{"formula": "bare (-111) surface of monoclinic HfO2", "case": "F atom (in F3S; bonded to S, and to Hf of the surface; F-S 1.82 Å, F-surface Hf 2.25 Å) of reacted SF4 (split into F3S (on Hf and O) and F (on Hf)), 0.76 nm⁻² coverage", "xc": "HSE06 ΔSCF on r²SCAN+rVV10 geometries", "remark": "not checked against measurements; other products may be lower", "core-level F 1s binding-energy shift relative to F bonded to S in gaseous SF4, a mean over 4 such atoms [eV]": -2.84}